## Ag2Pd(SO4)2 (P-1)
DFT-r2SCAN results
elastic constant (C11): 88.3 GPa
elastic constant (C12): 40.9 GPa
elastic constant (C13): 39.6 GPa
elastic constant (C22): 68.3 GPa
elastic constant (C23): 44.0 GPa
elastic constant (C33): 62.0 GPa

## SrCaPd2In4 (Amm2)
DFT-r2SCAN results
elastic constant (C11): 92.1 GPa
elastic constant (C12): 60.0 GPa
elastic constant (C13): 36.8 GPa
elastic constant (C22): 106 GPa
elastic constant (C23): 42.1 GPa
elastic constant (C33): 77.3 GPa

## Li2Al2Si4O11(OH)2·H2O (P1)
DFT-r2SCAN results
elastic constant (C11): 116 GPa
elastic constant (C12): 12.7 GPa
elastic constant (C13): 24.0 GPa
elastic constant (C22): 120 GPa
elastic constant (C23): 30.5 GPa
elastic constant (C33): 97.7 GPa

## Ca3TeO6 (tricalcium tellurate) (R-3)
DFT-r2SCAN results
elastic constant (C15): 7.5 GPa

## CaP15 (P-1)
r²SCAN+rVV10 results
elastic constant (C24): 12.9 GPa
elastic constant (C25): -5.3 GPa
elastic constant (C26): 45.9 GPa
elastic constant (C34): -2.2 GPa
elastic constant (C35): 3.7 GPa
elastic constant (C36): 2.8 GPa

## Ba2ZnZrS5 (Cmc21)
r²SCAN+rVV10 results
elastic constant (C44): 21.2 GPa
elastic constant (C55): 38.0 GPa
elastic constant (C66): 35.0 GPa

## Ca5Ge3 (I4/mcm)
DFT-r2SCAN results
elastic constant (C11): 87.2 GPa
elastic constant (C12): 24.6 GPa
elastic constant (C13): 23.7 GPa
elastic constant (C33): 60.1 GPa
elastic constant (C44): 28.6 GPa
elastic constant (C66): 46.3 GPa

## Pd3CuSb8 (R-3)
DFT-r2SCAN results
elastic constant (C11): 133 GPa
elastic constant (C12): 63.5 GPa
elastic constant (C13): 71.2 GPa
elastic constant (C33): 123 GPa
elastic constant (C44): 46.2 GPa
elastic constant (C14): 13.2 GPa

## Mn4FeO8 (C2/m)
r²SCAN+U results
elastic constant (C44): 22.8 GPa
elastic constant (C55): 35.3 GPa
elastic constant (C66): 92.9 GPa
elastic constant (C15): 4.8 GPa
elastic constant (C25): 3.5 GPa
elastic constant (C35): 12.9 GPa

## primitive tetragonal LuRh4B4
DFT-r2SCAN results
elastic constant (C11): 441 GPa
elastic constant (C12): 144 GPa
elastic constant (C13): 160 GPa
elastic constant (C33): 430 GPa
elastic constant (C44): 72.8 GPa
elastic constant (C66): 91.6 GPa

## RbK2Tl3Cl6 (C2/m)
r²SCAN+rVV10 results
elastic constant (C11): 48.9 GPa
elastic constant (C12): 7.8 GPa
elastic constant (C13): 10.1 GPa
elastic constant (C22): 32.8 GPa
elastic constant (C23): 25.1 GPa
elastic constant (C33): 31.7 GPa

## Mn3FeP4 (Pm)
DFT-r2SCAN results
elastic constant (C46): -0.1 GPa

## LiNbO2 (P63/mmc)
DFT-r2SCAN results
elastic constant (C11): 451 GPa
elastic constant (C12): 123 GPa
elastic constant (C13): 41.8 GPa
elastic constant (C33): 263 GPa
elastic constant (C44): 64.6 GPa

## ZnInAlS4 (I-4)
DFT-r2SCAN results
elastic constant (C16): -2.1 GPa

## Ba2Hf3Se8 (C2/m)
r²SCAN+rVV10 results
elastic constant (C44): 22.2 GPa
elastic constant (C55): 24.4 GPa
elastic constant (C66): 3.1 GPa
elastic constant (C15): 0.0 GPa
elastic constant (C25): 4.0 GPa
elastic constant (C35): 2.4 GPa

## Rb2KAs2Cl9 (P321)
r²SCAN+rVV10 results
elastic constant (C11): 28.1 GPa
elastic constant (C12): 12.7 GPa
elastic constant (C13): 11.1 GPa
elastic constant (C33): 40.0 GPa
elastic constant (C44): 10.7 GPa
elastic constant (C14): 0.9 GPa